CaCmV$_2$O$_6$ (Pc) | r2SCAN+U | total magnetic moment: 4 μB per formula unit | magnetisation μ$_{0M}$: 0.41 T
CaCm$_2$S$_4$ (I-42d) | r2SCAN | total magnetic moment: 0.00 μB per formula unit
ScCmO3 (Pnma) | r2SCAN | total magnetic moment: 0.00 μB per formula unit
FrCmSe$_2$ (R-3m) | r2SCAN+rVV10 | total magnetic moment: 0.00 μB per formula unit
La$_3$CmO$_7$ (Cmcm) | r2SCAN | total magnetic moment: 5 μB per formula unit | magnetisation μ$_{0M}$: 0.33 T
FrCmO$_2$ (P6$_3$/mmc) | r2SCAN | total magnetic moment: 0.00 μB per formula unit
CuCmOS (P4/nmm) | r2SCAN | total magnetic moment: 0.00 μB per formula unit
KCmNb6Cl18 (R3) | r2SCAN+rVV10 | total magnetic moment: 7 μB per formula unit | magnetisation μ$_{0M}$: 0.13 T
CmSbS (P4/nmm) | r2SCAN | total magnetic moment: 0.00 μB per formula unit
RaCmF$_5$ (C2/c) | r2SCAN | total magnetic moment: 0.00 μB per formula unit
RaCuCmS3 (Cmcm) | r2SCAN+rVV10 | total magnetic moment: 0.00 μB per formula unit
CuCm$_2$(SO$_4$)$_2$(TeO$_3$)$_2$ (P-1) | r2SCAN+U | total magnetic moment: 0.00 μB per formula unit